compound  symmetry  case  method  remark  result
α-cristobalite SiO2(101) with 4.9 single silanols per nm²  -  recoil ejection of OH from the surface, entire OH fragment knocked perpendicularly away from the surface, initially held by 1 O–Si bond with its O atom 0.18 Å lower than the highest atom, lateral cell area 1.63 nm², 0 K  DFT-r2SCAN  not checked against measurements  unrelaxed removal energy of neutral OH (all atoms fixed) 6.15 eV
low-density amorphous InGaZnO₄ (4.75 g/cm³)  -  O atom (neighbours Zn at 1.95 Å (which has 4 O), In at 2.09 Å (5 O), In at 2.09 Å (3 O); 3.78 Å from the defect) at an O vacancy holding one H (charge 0; as H on metal; the missing O was bonded to 2 In and 1 Ga; nearest metals Ga at 1.7 Å, In at 1.9 Å, Ga at 3.3 Å, In at 3.4 Å and Zn at 3.7 Å)  LAK on r2SCAN geometries  a learned potential made the glass; this form is never the stable one in HSE06  s-projected atomic spin population (PAW sphere) 0.009 electrons; l = 1 projected spin population in the atom's PAW augmentation sphere 0.058 electrons
isolated neutral H–Ru atom pair  -  spin treatment: unrestricted, state: lowest found  scalar-relativistic r2SCAN  -  net unpaired electron count at an internuclear distance of 1.2 Å 3; net unpaired electron count at an internuclear distance of 1.3 Å 3
cobalt disilicide  Fm3̄m  germanium interstitial defect  RPBE + defect scattering theory  not checked against measurements  dρ_0/dc (c → 0) 6.10 μΩ cm per at.%
gas-phase dissociative ionization e⁻ + Ti(CH2SiMe3)Cl3 → Ti(CH2SiMe3)Cl2⁺ (rearranged) + Cl + 2 e⁻  -  -  B2GP-PLYP-D3(BJ)//ωB97X-D3(BJ)  not checked against measurements  thermodynamic threshold energy at 0 K 10.91 eV
gallium nitride  -  copper incorporated on the gallium sublattice, most stable geometry for each charge state  DFT-HSE06  a doubtful electronic state; not checked against measurements  ε(+1/0) − E_VBM at ΔV/V = -1.5% (hydrostatic) 0.350 eV; ε(+1/0) − E_VBM at ΔV/V = +1.5% (hydrostatic) 0.365 eV; (+1/0) charge transition level above the VBM at -2% biaxial strain in the (001) plane 0.153 eV; (+1/0) charge transition level above the VBM at +2% biaxial strain in the (001) plane 0.240 eV; (+1/0) charge transition level above the VBM at -1% strain under uniaxial stress along [100], most favorable defect orientation 0.283 eV; (+1/0) charge transition level above the VBM at +1% strain under uniaxial stress along [100], most favorable defect orientation 0.287 eV
the reaction AlH(CH3)2Cl* → Al(CH3)2Cl* + H* on Al-terminated γ-TiAl(110)  -  -  rev-vdW-DF2  the saddle has no imaginary mode on a rigid slab  transition-state Al–H bond length for the bond being broken 2.06 Å; Bader charge on the adsorbate in the transition state (net) -1.69 e; ZPE correction to the forward barrier 0.00 eV
gaseous TeEtF  -  name: ethylfluorotellurium  ωB97M-V without VV10//ωB97X-D3(BJ)  not checked against measurements  α_iso (static, electronic) 9.86 Å^3
bare (110) face of molybdenum  -  H2O adsorbed on a full inhibitor layer of butanal (bound by butanal → C4H7O* + ½ H2; 5.9 per nm²), surface cell area 1.54 nm²  r2SCAN+rVV10  this method missed its lab check on layers' densities and losses; the reference surface relaxed to a lower form  ΔE_ads for the molecularly adsorbed state (negative = stable) -0.21 eV
CaTiO₃ perovskite  -  (110) thin film at a biaxial misfit strain of -2%, Pnma symmetry, a ≤ b in pseudocubic notation  r2SCAN+rVV10  this method missed its lab check; r2SCAN+rVV10 missed a lab check of how strain shifts anatase's soft mode  soft-mode wavenumber along a 61 cm^-1; polar soft-mode frequency ωSM along b 61 cm^-1; soft TO mode frequency for E ∥ c 185 cm^-1; proportion of the ionic dielectric response along a arising from the soft phonon 0.63; relative contribution of the soft mode to the lattice dielectric constant along b 0.63; soft-mode share of the c-axis lattice permittivity 0.54
the aqueous oxidation of the Ge-Ge bond of GeH3-GeH3 (a cluster model of germanium) by HO2⁻  -  3 further explicit waters, etchant at 1 mol/L, one-step oxidation  ωB97M-V/SMD//B3LYP-D4  this method missed its lab check; the change with temperature is unreliable; probably too high, as this functional overestimates saddles with a long O-O bond; ωB97M-V's barriers for Ge and SiGe are far above those from measured etch rates  Gibbs free energy barrier at 80 °C (largest rise from the reactants or any preceding minimum) 131.6 kJ mol⁻¹; per-bond log10 TST rate (rate in s⁻¹) for 1 M etchant at T = 80 °C -6.6
atomic O adsorbate on the Si-terminated PtSi(011) slab (axis setting b < a < c)  -  -  rev-vdW-DF2  the surface itself rearranges  net Bader charge of the adsorbate -1.58 e; change in work function due to adsorption of one adsorbate per 1.58 nm² 0.07 eV; top harmonic vibrational frequency of the adsorbed species 633 cm^-1